Computed values

Q: What does DFT-r2SCAN give for Cu₃TmBa₂O₆ in #123?
A: The percent expansion of the a axis for 1% volume expansion is 0.17 and the percent change in lattice parameter c per 1% change in volume is 0.66.

Q: What does DFT-r2SCAN give for CoNiSi in Pnma?
A: The percent expansion of the a axis for 1% volume expansion is 0.44, the per cent change in b-axis length for a unit-cell volume change of 1 per cent is 0.27 and the percent change in lattice parameter c per 1% change in volume is 0.28.

Task: estimate the DFT-r2SCAN result for AgCd$_{2}$GaS$_{4}$ in I$\bar{4}$2m.
Answer: percent expansion of the a axis for 1% volume expansion 0.30 and percent change in lattice parameter c per 1% change in volume 0.40

Q: What does r2SCAN+rVV10 give for Cd4 S2 Se1 Te1 in I-42m?
A: The percent expansion of the a axis for 1% volume expansion is 0.32 and the percent change in lattice parameter c per 1% change in volume is 0.36.

Q: What does DFT-r2SCAN give for BaNb$_{4}$O$_{6}$ in P4/mmm?
A: The percent expansion of the a axis for 1% volume expansion is 0.28 and the percent change in lattice parameter c per 1% change in volume is 0.45.

Task: estimate the DFT-r2SCAN result for NbAu2 in P6/mmm.
Answer: percent expansion of the a axis for 1% volume expansion 0.34 and percent change in lattice parameter c per 1% change in volume 0.33

Q: What does DFT-r2SCAN give for Cu2InBS4 in I-4?
A: The percent expansion of the a axis for 1% volume expansion is 0.37 and the percent change in lattice parameter c per 1% change in volume is 0.26.

Q: What does r2SCAN+U give for GeV2O4F2 in Pnma?
A: The percent expansion of the a axis for 1% volume expansion is 0.20, the per cent change in b-axis length for a unit-cell volume change of 1 per cent is 0.39 and the percent change in lattice parameter c per 1% change in volume is 0.40.